Task: estimate the transition-state theory on optB88-vdW//r2SCAN+rVV10 result for the reaction MoCl5 → MoCl4* + Cl* at a full inhibitor layer of acetylacetone (enol) (bound by Hacac → C5H7O2* + ½ H2; 2.7 per nm²), less one molecule per cell, on bare W(110) (1.48 nm² cell, gas at 10 Pa) (remark: not checked against measurements; from a constrained structure, not a true saddle; other bonds change too; with estimated vibrations).
Answer: kB T² d ln k/dT for the reaction from the adsorbed state at 400 °C 0.40 eV, log10(k/s⁻¹) from the adsorbed state at 400 °C 10.2 and log10 of the forward rate per site in s⁻¹ at 400 °C, ignoring the reverse reaction 4.1

Q: What does transition-state theory on ωB97M-V//r2SCAN+rVV10 give for the reaction [CH3O3S]* + Mo(CO)6 → [CH3O3S]Mo(CO)5* + CO at a full inhibitor layer of methanesulfonic acid (bound by MeSO3H + OH* → CH3SO3* + H2O; 3.6 per nm²), less one molecule per cell, on amorphous Al2O3 surface bearing 7.2 OH groups per nm² (1.11 nm² cell, gas at 10 Pa) (remark: not checked against measurements; one patch of a glass that a learned potential made; the slab has a lower form; with estimated vibrations)?
A: The kB T² d ln k/dT for the reaction from the adsorbed state at 250 °C is 1.46 eV, the log10(k/s⁻¹) from the adsorbed state at 250 °C is -1.2, the log10 of the back-reaction rate constant in s⁻¹ at 250 °C is 7.4 and the log10 of the reactive sticking probability at 250 °C is -10.7.

Q: What does transition-state theory on r2SCAN+rVV10 give for the reaction Ru(EtCp)(dmpd) → C14H19Ru* + H* (by C-H scission; Ru(EtCp)(dmpd) = (2,4-dimethylpentadienyl)(ethylcyclopentadienyl)ruthenium) at a full inhibitor layer of butanethiol (bound by BuSH → C4H9S* + ½ H2; 5.7 per nm²) on bare Ru(0001) slab (1.57 nm² cell, gas at 10 Pa) (remark: not checked against measurements; a surface atom is drawn up, over an unknown barrier; from a constrained structure, not a true saddle; with estimated vibrations)?
A: The kB T² d ln k/dT for the reaction from the adsorbed state at 250 °C is 5.04 eV, the log10(A / s⁻¹) for the reaction from the adsorbed state at 250 °C is 14.0, the log10(k/s⁻¹) from the adsorbed state at 250 °C is -34.6 and the log10 of the reactive sticking probability at 250 °C is -49.4.

Q: What does transition-state theory on r2SCAN+rVV10 give for the reaction O-H* + Ru(dmpd)2 → O-Ru(dmpd)* + Hdmpd (Ru(dmpd)2 = bis(2,4-dimethylpentadienyl)ruthenium) on amorphous SiO2 surface bearing 4.1 OH groups per nm² (1.45 nm² cell, gas at 10 Pa) (remark: this method missed its lab check on sticking probabilities; a higher saddle may lie on the way; a lower path may exist; one patch of a glass that a learned potential made; the saddle may be that of another motion; the slab has a lower form)?
A: The kB T² d ln k/dT for the reaction from the adsorbed state at 250 °C is 1.37 eV, the log10(A / s⁻¹) for the reaction from the adsorbed state at 250 °C is 12.5, the log10(k/s⁻¹) from the adsorbed state at 250 °C is -0.7, the log10 of the back-reaction rate constant in s⁻¹ at 250 °C is 4.5 and the log10 of the reactive sticking probability at 250 °C is -7.8.

Task: estimate the transition-state theory on optB88-vdW//r2SCAN+rVV10 result for the reaction O-H* + MoCp2H2 → O-MoH2(C5H5)* + CpH (MoCp2H2 = bis(cyclopentadienyl)dihydridomolybdenum) on OH-terminated a-WO3 (4.1 OH/nm²) as a model for tungsten native oxide (1.46 nm² cell, gas at 10 Pa) (remark: r2SCAN+rVV10 missed its lab check on sticking probabilities; one patch of a glass that a learned potential made).
Answer: kB T² d ln k/dT for the reaction from the adsorbed state at 250 °C 0.86 eV, log10(k/s⁻¹) from the adsorbed state at 250 °C 4.1, log10 of the back-reaction rate constant in s⁻¹ at 250 °C 10.7 and log10 of the reactive sticking probability at 250 °C -2.9

Task: estimate the transition-state theory on r2SCAN+rVV10 result for the reaction BuCCH → C6H9* + H* (by C-H scission, on the surface's metal atoms; BuCCH = 1-hexyne) on bare (100) face of TiN (1.16 nm² cell, gas at 10 Pa) (remark: this method missed its lab check on sticking probabilities).
Answer: kB T² d ln k/dT for the reaction from the adsorbed state at 250 °C 1.10 eV, log10(A / s⁻¹) for the reaction from the adsorbed state at 250 °C 14.1, log10(k/s⁻¹) from the adsorbed state at 250 °C 3.5, log10 of the back-reaction rate constant in s⁻¹ at 250 °C 6.9 and log10 of the reactive sticking probability at 250 °C -4.4

Task: estimate the transition-state theory on optB88-vdW//r2SCAN+rVV10 result for the reaction O-H* + HfCp(NMe2)3 → O-Hf(C5H5)(NMe2)2* + HNMe2 (HfCp(NMe2)3 = (cyclopentadienyl)tris(dimethylamido)hafnium) at a full inhibitor layer of iodoethane (bound by EtI → C2H5* + I*; 1.7 per nm²), less one molecule per cell, on amorphous HfO2 surface bearing 6.7 OH groups per nm² (1.19 nm² cell, gas at 10 Pa) (remark: not checked against measurements; one patch of a glass that a learned potential made; with estimated vibrations).
Answer: kB T² d ln k/dT for the reaction from the adsorbed state at 250 °C 0.43 eV, log10(k/s⁻¹) from the adsorbed state at 250 °C 7.6 and log10 of the reactive sticking probability at 250 °C -0.2

Task: estimate the transition-state theory on rev-vdW-DF2//r2SCAN+rVV10 result for the reaction O-H* + Hf(NEtMe)4 → O-Hf(NEtMe)3* + HNEtMe (Hf(NEtMe)4 = tetrakis(ethylmethylamido)hafnium) on wurtzite CoO(0001) with 5.7 bridging OH per nm² (a model of native cobalt oxide) (1.40 nm² cell, gas at 10 Pa) (remark: this method missed its lab check on sticking probabilities; includes a rearrangement of the surface; this method nearly closes the oxide's gap).
Answer: kB T² d ln k/dT for the reaction from the adsorbed state at 250 °C 0.10 eV and log10(k/s⁻¹) from the adsorbed state at 250 °C 12.6

Q: What does transition-state theory on optB88-vdW//r2SCAN+rVV10 give for the reaction [C4H9S]* + MoCl5 → Cl* + [C4H9S]MoCl4 at a full inhibitor layer of butanethiol (bound by BuSH → C4H9S* + ½ H2; 6.1 per nm²), less one molecule per cell, on bare Cu(111) slab (1.48 nm² cell, gas at 10 Pa) (remark: not checked against measurements; each molecule is taken to wait as the bound ion; from a constrained structure, not a true saddle; the adsorbed precursor is ionized, so this holds only at about one per cell; the top may be a constrained point on the way into the layer; with estimated vibrations)?
A: The kB T² d ln k/dT for the reaction from the adsorbed state at 400 °C is 0.57 eV and the log10(k/s⁻¹) from the adsorbed state at 400 °C is 7.9.

Q: What does transition-state theory on r2SCAN+rVV10 give for the reaction MoCl5 → MoCl4* + Cl* at a full inhibitor layer of pivalic acid (bound by tBuCOOH → C5H9O* + O* + ½ H2; 2.6 per nm²) on bare Mo(110) slab (1.54 nm² cell, gas at 10 Pa) (remark: not checked against measurements; from a constrained structure, not a true saddle; the adsorbed precursor is ionized, so this holds only at about one per cell; the inhibitors move aside, over an unknown barrier; the top may be a constrained point on the way into the layer; with estimated vibrations)?
A: The kB T² d ln k/dT for the reaction from the adsorbed state at 400 °C is 0.12 eV, the log10(A / s⁻¹) for the reaction from the adsorbed state at 400 °C is 12.2, the log10(k/s⁻¹) from the adsorbed state at 400 °C is 11.2 and the log10 of the forward rate per site in s⁻¹ at 400 °C, ignoring the reverse reaction is 4.1.

Task: estimate the transition-state theory on rev-vdW-DF2//r2SCAN+rVV10 result for the reaction N-H* + HfCl4 → N-HfCl3* + HCl at a full inhibitor layer of 2,2,6,6-tetramethyl-3,5-heptanedione (enol) (bound by Hthd + NH2* → C11H19O2* + NH3; 1.7 per nm²), less one molecule per cell, on amorphous Si3N4 surface with 4.3 NH2 nm⁻² and 4.3 NH nm⁻² (1.16 nm² cell, gas at 10 Pa) (remark: not checked against measurements; its edge-sharing tetrahedra may be unusually reactive; one patch of a glass that a learned potential made; the reference layer relaxed to a lower form; the slab has a lower form; with estimated vibrations).
Answer: kB T² d ln k/dT for the reaction from the adsorbed state at 250 °C 1.16 eV, log10(k/s⁻¹) from the adsorbed state at 250 °C 1.9, log10 of the back-reaction rate constant in s⁻¹ at 250 °C 10.0, Arrhenius activation energy for desorption of the gaseous product at 250 °C 0.35 eV, 250 °C desorption rate constant of the gaseous product, as log10(k/s⁻¹) 12.4 and log10 of the reactive sticking probability at 250 °C -0.3

Task: estimate the transition-state theory on rev-vdW-DF2//r2SCAN+rVV10 result for the reaction O-H* + HfCl4 → O-HfCl3* + HCl at a full inhibitor layer of trimethoxy(propyl)silane (bound by Si(nPr)(OMe)3 + H* → SiC5H13O2* + CH4O; 1.6 per nm²) on amorphous Ta2O5 with 4.7 OH per nm² (1.27 nm² cell, gas at 10 Pa) (remark: not checked against measurements; one patch of a glass that a learned potential made; the slab has a lower form; with estimated vibrations).
Answer: kB T² d ln k/dT for the reaction from the adsorbed state at 250 °C 0.68 eV, log10(k/s⁻¹) from the adsorbed state at 250 °C 6.5, log10 of the back-reaction rate constant in s⁻¹ at 250 °C 9.6, Arrhenius activation energy for desorption of the gaseous product at 250 °C 0.29 eV, 250 °C desorption rate constant of the gaseous product, as log10(k/s⁻¹) 12.7 and log10 of the reactive sticking probability at 250 °C 0.0

Q: What does transition-state theory on r2SCAN+rVV10 give for the reaction [C4H9S]* + MoO2Cl2 → Cl* + [C4H9S]MoO2Cl at a full inhibitor layer of butanethiol (bound by BuSH → C4H9S* + ½ H2; 5.4 per nm²), less one molecule per cell, on bare Pt(111) (1.67 nm² cell, gas at 10 Pa) (remark: not checked against measurements; from a constrained structure, not a true saddle; the adsorbed precursor is ionized, so this holds only at about one per cell; the products lie above the transition state; the top may be a constrained point on the way into the layer; with estimated vibrations)?
A: The kB T² d ln k/dT for the reaction from the adsorbed state at 400 °C is 0.93 eV, the log10(A / s⁻¹) for the reaction from the adsorbed state at 400 °C is 12.2 and the log10(k/s⁻¹) from the adsorbed state at 400 °C is 5.2.

Q: What does transition-state theory on HSE06-D3(BJ)//r2SCAN+rVV10 give for the reaction Si-H* + MoOCl4 → Si-Cl* + MoHOCl3 on 4H-SiC(0001) with 1 ML of H (one atop each surface Si) (0.98 nm² cell, gas at 10 Pa) (remark: r2SCAN+rVV10 missed its lab check on sticking probabilities; an electron probably moves on adsorption; on the hexagonally stacked one of this polytype's two terraces; with estimated vibrations)?
A: The kB T² d ln k/dT for the reaction from the adsorbed state at 250 °C is 1.74 eV and the log10(k/s⁻¹) from the adsorbed state at 250 °C is -4.6.

Q: What does transition-state theory on optB88-vdW//r2SCAN+rVV10 give for the reaction Ru(EtCp)2 → C14H17Ru* + H* (by C-H scission; Ru(EtCp)2 = bis(ethylcyclopentadienyl)ruthenium) at a full inhibitor layer of 3-hexyne (bound by hexyne → C6H9* + ½ H2; 3.4 per nm²), less one molecule per cell, on bare Co(0001) slab (1.47 nm² cell, gas at 10 Pa) (remark: not checked against measurements; with estimated vibrations)?
A: The kB T² d ln k/dT for the reaction from the adsorbed state at 250 °C is 0.89 eV, the log10(k/s⁻¹) from the adsorbed state at 250 °C is 4.6, the log10 of the back-reaction rate constant in s⁻¹ at 250 °C is 8.2 and the log10 of the reactive sticking probability at 250 °C is -5.2.

Task: estimate the transition-state theory on r2SCAN+rVV10 result for the reaction MoCl5 → MoCl4* + Cl* at a full inhibitor layer of trimethoxy(propyl)silane (bound by Si(nPr)(OMe)3 + H* → SiC5H13O2* + CH4O; 2.3 per nm²) on hydroxylated m-ZrO2(-111) slab carrying 4.5 bridging OH per nm² (1.33 nm² cell, gas at 10 Pa) (remark: not checked against measurements; a higher saddle may lie on the way; from a constrained structure, not a true saddle; with estimated vibrations).
Answer: kB T² d ln k/dT for the reaction from the adsorbed state at 400 °C 2.78 eV, log10(A / s⁻¹) for the reaction from the adsorbed state at 400 °C 12.4, log10(k/s⁻¹) from the adsorbed state at 400 °C -8.4 and log10 of the reactive sticking probability at 400 °C -22.4